Calculated properties

Within MACE-MPA-0 (machine-learned potential), HfPdPtAl (F-43m) is found to have a lowest optical phonon at the zone centre (negative if imaginary) of 66.18 cm⁻¹.
Within r²SCAN+rVV10, Cr₃Pd (Pm-3n) (remark: doubtful) is found to have a density of states within about 0.2 eV of the Fermi level of 1.397 states/eV per atom.
Within SOGGA, Cs₂RbScF₆ (Fm-3m) is found to have a calculated band gap of 6.69 eV.
Pt₂Te (P6₃/mmc) was studied in MS0, where its volume equals 18.9 Å³ per atom.
Ti₃C (Pnma) was studied in r²SCAN+rVV10, where its formation energy equals -0.49 eV per atom.
Within HSE06, FeBi₂O₆ (Pnnm) (under an applied pressure of 10 GPa) is found to have a magnetic moment of 0.10 μB per atom.
ordered Hf₀.₈Ti₀.₂Se₁.₆Te₀.₄ (P3m1) was studied in SCAN (remark: doubtful: it includes the strain energy of another functional's geometry), where its formation energy equals -1.29 eV per atom.
Within r²SCAN, ordered LiIn₀.₅Al₀.₅S₀.₅Se₁.₅ (P1) is found to have a formation energy of -1.21 eV per atom.